{"formula": "Ni2NaK3Cl9", "sg": "#164", "xc": "r²SCAN+U", "average volume per atom [Å3/atom]": 24.1}
{"formula": "Li4OCl2", "sg": "#139", "xc": "r2SCAN", "zz component of the O electric-field-gradient tensor in its principal axis system [×10²¹ V/m²]": 0.144, "O quadrupolar asymmetry parameter ηQ": 0.00, "magnitude of CQ(O) [MHz]": 0.089, "frequency of the uppermost O NQR line [MHz]": 0.027, "zz component of the Cl electric-field-gradient tensor in its principal axis system [×10²¹ V/m²]": 0.052, "Cl quadrupolar asymmetry parameter ηQ": 0.00}
{"formula": "C6H12K2MnN8O16", "sg": "#2", "xc": "HSE06", "calculated Eg^dir [eV]": 2.40}
{"formula": "KRbCl2F2", "sg": "#107", "xc": "r2SCAN", "occupation n_4p per Rb atom": 6.0, "occupied Rb 4p band center relative to the valence band maximum [eV]": -7.71, "occupation n_3p per K atom": 6.0, "occupied K 3p band center relative to the valence band maximum [eV]": -10.71, "occupation n_3p per Cl atom": 4.9, "occupied Cl 3p band center relative to the valence band maximum [eV]": -2.15}
{"formula": "BaPbSn2Te4", "sg": "P2/m", "xc": "r²SCAN+rVV10", "average volume per atom [Å3/atom]": 35.3}
{"formula": "wurtzite-stannite ZnAg2GeS4", "xc": "r²SCAN shifted to the HSE06 gap", "long-wavelength index of refraction": 2.45, "electronic contribution to the dielectric constant": 6.01, "refractive index n (λ = 589 nm)": 2.66, "long-wavelength Δn": 0.092, "refractive-index anisotropy at 589 nm": 0.107, "direct absorption edge (α = 1 μm⁻¹) [eV]": 2.07}
{"formula": "CoCr2V8", "sg": "#12", "xc": "r2SCAN", "Drude plasma frequency [eV]": 4.22, "Fermi velocity vF (rms) [×10⁵ m/s]": 3.21, "resistivity–mean free path product (ρλ) [×10⁻¹⁶ Ω m²]": 9.77, "minimum plasma frequency [eV]": 3.85, "largest principal plasma frequency [eV]": 4.59, "ρλ product along the best axis [×10⁻¹⁶ Ω m²]": 8.36}
{"formula": "K2NbH6", "sg": "P-62m", "xc": "HSE06", "calculated Eg^dir [eV]": 1.19}
{"formula": "Y2RuIr", "sg": "Fm-3m", "xc": "r2SCAN", "occupation n_4d per Y atom": 2.1, "yttrium 4d band centre (filled states only, Fermi level at zero) [eV]": -2.19, "occupation n_4d per Ru atom": 7.5, "ruthenium 4d band centre (filled states only, Fermi level at zero) [eV]": -1.47, "occupation n_5d per Ir atom": 8.1, "iridium 5d band centre (filled states only, Fermi level at zero) [eV]": -2.37}
{"formula": "ZnSc3N2", "sg": "P63/mmc", "xc": "r2SCAN", "heat of formation [eV atom⁻¹]": -1.49}
{"formula": "TbSm2K3Te6", "sg": "#12", "xc": "HSE06", "remark": "4f levels left out", "calculated electronic band gap [eV]": 1.87}
{"formula": "NbYGe", "sg": "#139", "xc": "r2SCAN", "average volume per atom [Å3/atom]": 21.1}
{"formula": "SnAg2LaSe4", "sg": "#10", "xc": "r²SCAN+rVV10", "occupation n_4d per Ag atom": 9.8, "silver 4d band centre (filled states only, Fermi level at zero) [eV]": -3.65, "occupation n_5d per La atom": 1.8, "occupation n_4f per La atom": 0.2, "lanthanum 4f band centre (filled states only, Fermi level at zero) [eV]": -1.56, "occupation n_5s per Sn atom": 1.7}
{"formula": "GaInAg4", "sg": "#12", "xc": "r2SCAN", "unscreened Drude plasma energy [eV]": 7.64, "minimum Drude plasma frequency over polarization directions [eV]": 7.07, "lowest-energy plasmon [eV]": 8.89, "−ε1/ε2 at 633 nm": 0.97, "solar absorptance at zero transmittance [%]": 22, "T_lum (film thickness 10 nm) [%]": 27}
{"formula": "VK3Te2Se2", "sg": "#42", "xc": "r²SCAN+rVV10", "occupation n_3p per K atom": 6.0, "occupied K 3p band center relative to the valence band maximum [eV]": -13.66, "occupation n_3d per V atom": 3.7, "occupied V 3d band center relative to the valence band maximum [eV]": -2.03, "occupation n_5s per Te atom": 1.8, "occupied Te 5s band center relative to the valence band maximum [eV]": -9.94}
{"formula": "C14H6N2O4", "sg": "P-1", "xc": "r²SCAN+rVV10 shifted to the HSE06 gap", "calculated onset–gap separation (E_onset − E_gap) [eV]": 0.05, "direct absorption edge (α = 10 μm⁻¹) [eV]": 2.60, "direct absorption coefficient at 589 nm [per μm]": 0.00, "maximum theoretical PV efficiency for a 0.5-micrometer-thick absorber (direct absorption only) [%]": 12.3}